DFT results

Formula & Functional & VBM of KF relative to Li3NbO4 [eV] & CBM of KF relative to Li3NbO4 [eV] \\
\hline
rock-salt KF(100)/cation-ordered rock-salt Li3NbO4(100) heterojunction & r2SCAN+rVV10 with HSE06 band edges & -1.76 & 1.16 \\